First-principles data

Task: estimate the PBEsol on HSE06 geometries result for vanadium in an interstitial position in diamond cubic Si (charge +2, spin 3/2, about Td symmetry, nucleus: Si with 4 Si at 2.34 to 2.35 Å, 4.82 Å from the atom with the most spin, mean of 4 alike) (remark: the isotropic part lacks core polarization).
Answer: Fermi-contact hyperfine coupling a for silicon-29 -5.93 MHz and anisotropic ²⁹Si hyperfine constant b (A∥ = a + 2b) -0.97 MHz